DFT results

crystal  space group  method  remark  energy of formation [eV/atom]  experiment
V4GaGe  P4/mmm, no. 123  MS0  doubtful: it includes the strain energy of another functional's geometry  -0.3  -
ordered Mg0.8Hg0.2S  R-3m, no. 166  revTPSS  -  -1.2  -
PdPt3Si4  P-1, no. 2  DFT (PBEsol)  -  -0.7  -
LuRhIn5  P4/mmm  MS1  doubtful: it includes the strain energy of another functional's geometry  -0.5  -
Au3AgIn3Sb2  I-4m2, no. 119  r2SCAN+SOC  doubtful: it includes the strain energy of another functional's geometry  -0.1  -
TaC  P63/mmc  PET-OMAD-S (machine-learned potential)  -  -0.5  TaC (Fm-3m): formation enthalpy -35 kcal/mol (298 K)
CaTeF6  C2/m, no. 12  MS1  doubtful: it includes the strain energy of another functional's geometry  -2.7  -
ZrRuSi  Ima2, no. 46  r2SCAN+SOC  doubtful: it includes the strain energy of another functional's geometry  -1.0  -
SbGaS3  R3m, no. 160  rev-vdW-DF2  -  -0.5  -
Y3Rh2Au  P4/mmm, no. 123  PET-OMat-S (machine-learned potential)  -  -0.9  -
TlSbSeTe  R3m  hybrid DFT (HSE06)  -  -0.3  -
LaAgZn2  Fm-3m, no. 225  DFT (r2SCAN)  -  -0.3  -
ordered Cs0.5Rb0.5BaP  P-4m2, no. 115  RPA@r2SCAN  -  -0.7  -
TiTa3C2  C2/m, no. 12  PET-MAD-S 1.6 (machine-learned potential)  -  -0.8  -
SrIr2SiGe  I4mm, no. 107  hybrid DFT (HSE06)  -  -0.9  -
MgTaRu2  P4/mmm, no. 123  hybrid DFT (HSE06)  -  -0.5  -